Calculations on Fe migration by the interstitial mechanism in MoP (P-6m2) with r²SCAN yield a Bader charge of Fe (at the transition state) of 0.23 e, a magnetic moment of Fe (at the transition state) of 1.53 μB, a relaxation volume (at the transition state) of 15.1 Å³, a shortest Fe-Mo distance (at the transition state) of 2.20 Å and a shortest Fe-P distance (at the transition state) of 2.39 Å.

Calculations on Fe_Ni in Ni3Si (trinickel silicide) (Pm-3m, no. 221) with r²SCAN yield a Bader charge of Fe of 0.32 e, a magnetic moment of Fe of 2.50 μB, a relaxation volume of 1.9 Å³, a shortest Fe-Ni distance of 2.45 Å and a shortest Fe-Si distance of 2.49 Å.